Ir2Ni2GeSi3 (space group Pm); PBEsol; mean distance from Ir to its 10 nearest neighbours: 2.602 Å